| formula | symmetry | system | method | relative volume change [%] |
|---|---|---|---|---|
| Pt4S7Se3Sn | P3m1, #156 | pressure: 3 GPa | r²SCAN+D3(BJ) | -7.101 |
| MgS6SeZn6 | R3m, #160 | pressure: 0.5 GPa | HSE06 | -0.666 |
| indium gallium sulfide (InGaS3) | P61, #169 | pressure: 1.5 GPa | HSE06 | -4.382 |
| Hf-Zn compound Hf8Zn | I4/mmm, #139 | pressure: 2 GPa | r²SCAN | -1.819 |
| titanium platinum sulfide (TiPt2S6) | R-3, #148 | pressure: 1.5 GPa | HSE06+D3 | -5.359 |
| Fe-Pt-Ni compound Fe5Pt4Ni4 | I4/m, #87 | pressure: 4 GPa | PBEsol | -1.786 |
| cobalt aluminum silicide (Co4Al3Si) | P4/mmm, #123 | pressure: 10 GPa | PBEsol | -4.405 |
| Cs2BaSrTe2F2 | P4mm | at 3 GPa | HSE06 | -9.357 |